(101) surface of α-cristobalite SiO2 with 4.9 Q³ silanols/nm², band of the O-H stretch of weakly hydrogen-bonded OH bonded to Si (2 modes per cell) at the reacting site before the step O-HfCl3* + N2H4 → O-HfCl2(NHNH2)* + HCl (earlier: HfCl4 binds at O-H and loses Cl as HCl), A_cell = 1.6 nm²
functional: rev-vdW-DF2
mean length of the bonds involved in the stretch: 0.974 Å